Computed values

Sn2(BF4)F3 (#62); a fit to the RPA's screening (on r2SCAN's bands); inverse screening radius 1.27 Å⁻¹